DFT results

BaMgSe$_{2}$ (barium magnesium selenide) [Cm] by DFT-PBEsol => average electronic part of the relative permittivity 6.557, directionally averaged long-wavelength refractive index 2.561
AuGeP$_{2}$ [I$\bar{4}$2d] by DFT-PBEsol => lowest ω$_{opt}$(Γ) (< 0 if imaginary) 50.50 cm⁻¹, phonon contribution to the basal-plane electrical resistivity at 300 K 50.79 micro-ohm cm, 300 K lattice-scattering resistivity along c 46.59 micro-ohm cm, λ$_{ep}$ 0.721, electron mean free path λ (300 K) 4.003 nm
L12 CrNi$_{3}$, uniaxially strained by +2% along [001] by LAK => average DOS within approximately ±0.2 eV of the Fermi level 0.984 states/eV per atom, average v$_{F}$ 2.290 10⁵ m/s, spin polarization near E$_{F}$ 50.73 %, largest single-site spin moment (m$_{max}$) 2.776 μ_B
Au$_{2}$InO$_{4}$ (gold indium oxide) [I4$_{1}$/a] by DFT-PBEsol (remark: doubtful: the cell is unstable against strain in DFT) => elastic stiffness c11 182.7 GPa, elastic stiffness c12 169.1 GPa, elastic stiffness c13 95.54 GPa, elastic stiffness c33 180.7 GPa, elastic stiffness c44 10.21 GPa
Ti$_{3}$HfCN$_{3}$ [P4/mmm] by mBEEF => volume 10.2 Å³ per atom
double perovskite Ba$_{2}$MgTeO$_{6}$ by rSCAN => CBM effective mass 0.37 m0
Ca$_{4}$N$_{2}$HI [R$\bar{3}$m] by r2SCAN+SOC => volume 19.3 Å³ per atom
strontium thioaluminate (SrAl$_{2}$S$_{4}$) [I422] by DFT-PBEsol => elastic stiffness c33 127.4 GPa, elastic stiffness c44 25.34 GPa, ν$_{H}$ 0.240, longitudinal wave velocity of the polycrystalline aggregate 5.109 km/s, speed of sound (shear waves, polycrystal) 2.988 km/s, Debye temperature from elastic constants 348.3 K
sodium tetraiodoindate (NaInI$_{4}$) [I$\bar{4}$] by DFT (LDA) (remark: doubtful: it relaxed to a cell whose proportions differ from the given one's by over 8%) => CBM effective mass 0.48 m0
NaZnIrH6 [F-43m] by TASK => calculated band-gap energy 4.44 eV
ZrMoSe2Te2 [P3m1] by DFT (LDA) => E$_{f}$ -0.67 eV/atom
Ti2Co [I4/mmm], at 8 GPa by r2SCAN+SOC => magnetic moment 0.17 Bohr magnetons per atom